Computed values

HSE06 run on WS₃ (tungsten trisulfide) (space group Imma, no. 74) finished: electronic density of states near the Fermi level (within about 0.4 eV) = 0.414 states/eV per atom, highest Γ-point phonon frequency of the simulation cell = 505.6 1/cm
PBEsol run on HfNbPd (space group P4/nmm, no. 129) finished: electronic density of states near the Fermi level (within about 0.4 eV) = 0.757 states/eV per atom
LDA run on Mo₂Nb₂RhTa (space group I4mm, no. 107), at a pressure of 12 GPa finished: electronic density of states near the Fermi level (within about 0.4 eV) = 0.674 states/eV per atom
PBEsol+SOC run on Sc3CoAl4 (space group Im-3m) finished: electronic density of states near the Fermi level (within about 0.4 eV) = 0.937 states/eV per atom, max. atomic spin moment ms = 1.160 μB, max. abs. orbital moment on a single atom = 0.162 μB
r²SCAN run on Al₂C₃GaZr₆ (space group C2/m, no. 12), -3% biaxial strain parallel to (001) finished: electronic density of states near the Fermi level (within about 0.4 eV) = 0.385 states/eV per atom, elastic strain energy = 29.70 meV atom⁻¹, mean in-plane stress σ∥ (positive = tensile) = -9.395 GPa
r²SCAN run on Cu₂NiPt (space group P4/mmm, no. 123) finished: electronic density of states near the Fermi level (within about 0.4 eV) = 1.245 states/eV per atom
r2SCAN+SOC run on Pd₈TiV (space group P4/m, no. 83) finished: electronic density of states near the Fermi level (within about 0.4 eV) = 0.842 states/eV per atom, max. atomic spin moment ms = 1.913 μB, max. abs. orbital moment on a single atom = 0.005 μB
r2SCAN+rVV10 run on Zr2ZnIn (space group P4/mmm) finished: electronic density of states near the Fermi level (within about 0.4 eV) = 0.778 states/eV per atom
r²SCAN run on Mg5CdPt4Au2 (space group I4/mmm) finished: electronic density of states near the Fermi level (within about 0.4 eV) = 0.243 states/eV per atom, highest Γ-point phonon frequency of the simulation cell = 315.0 1/cm, formation energy referenced to the P4/mmm phases of Mg₃Pt₂Au and Cd₃Pt₂Au = 5.979 meV atom⁻¹
r2SCAN+D3(BJ)-ATM run on Ge₄NbV₄Zr₃ (space group I4mm, no. 107) finished: electronic density of states near the Fermi level (within about 0.4 eV) = 0.458 states/eV per atom
mBEEF run on CoGe₂ (cobalt digermanide) (space group Cmce, no. 64), +5.4% shear, axes [001] and [100] finished: electronic density of states near the Fermi level (within about 0.4 eV) = 0.418 states/eV per atom
r²SCAN run on F₈InPd₂ (space group C2/m, no. 12), +0.5% [010] uniaxial strain finished: electronic density of states near the Fermi level (within about 0.4 eV) = 0.223 states/eV per atom, elastic strain energy = 0.083 meV atom⁻¹, uniaxial stress (+ tensile, − compressive) = 0.622 GPa
HSE06 run on Al₂CdPd₉ (space group P3̄m1, no. 164) finished: electronic density of states near the Fermi level (within about 0.4 eV) = 0.610 states/eV per atom
r²SCAN run on GaGeInTe₃ (space group Fmm2, no. 42) finished: electronic density of states near the Fermi level (within about 0.4 eV) = 0.332 states/eV per atom
r2SCAN+SOC run on Mn₂NiPt₉ (space group P3̄m1, no. 164) finished: electronic density of states near the Fermi level (within about 0.4 eV) = 0.824 states/eV per atom, max. atomic spin moment ms = 3.970 μB, max. abs. orbital moment on a single atom = 0.027 μB
HSE12s run on CoIrNb₂ (space group P4/mmm, no. 123) finished: electronic density of states near the Fermi level (within about 0.4 eV) = 0.800 states/eV per atom, highest Γ-point phonon frequency of the simulation cell = 273.8 1/cm, formation energy referenced to the P4/mmm phases of NbIr and NbCo = -12.89 meV atom⁻¹
r²SCAN run on N₃O₂SSc₆ (space group C2/m, no. 12) finished: electronic density of states near the Fermi level (within about 0.4 eV) = 0.284 states/eV per atom, highest Γ-point phonon frequency of the simulation cell = 574.1 1/cm, formation energy referenced to the R3̄m phases of Sc₂NO and Sc₂NS = 80.02 meV atom⁻¹
LDA run on AlRh (space group Cmmm, no. 65) finished: electronic density of states near the Fermi level (within about 0.4 eV) = 0.331 states/eV per atom
HSE06 run on MgCdSc8Zr2 (space group I4/mmm) finished: electronic density of states near the Fermi level (within about 0.4 eV) = 1.034 states/eV per atom
rev-vdW-DF2 run on Al₃CHf₆N₂ (space group C2/m, no. 12) finished: electronic density of states near the Fermi level (within about 0.4 eV) = 0.319 states/eV per atom
HSE06 run on ZrTi2CuIn2 (space group I4/mmm) finished: electronic density of states near the Fermi level (within about 0.4 eV) = 0.620 states/eV per atom
PBEsol run on MnNi₂Pt₉ (space group P3̄m1, no. 164) finished: electronic density of states near the Fermi level (within about 0.4 eV) = 1.257 states/eV per atom, DOS spin polarization near EF = -14.33 %, Hill-averaged shear modulus GH = 100.1 GPa, aggregate Young's modulus Y (VRH) = 266.4 GPa, highest Γ-point phonon frequency of the simulation cell = 219.4 1/cm, max. atomic spin moment ms = 3.725 μB
r²SCAN run on Ta2PtAl3 (space group P63/mmc), on the lattice of Ta2NiAl3 finished: electronic density of states near the Fermi level (within about 0.4 eV) = 0.329 states/eV per atom
optPBE-vdW run on Ba₂Br₅ (space group Ibam, no. 72), -2.25% biaxial strain parallel to (001) finished: electronic density of states near the Fermi level (within about 0.4 eV) = 0.291 states/eV per atom, elastic strain energy = 6.301 meV atom⁻¹, mean in-plane stress σ∥ (positive = tensile) = -1.342 GPa